Simulation summary

compound; symmetry; method; calculated VBM–CBM gap [eV]
RhNiKF₅; Imma; hybrid DFT (HSE06); 0.00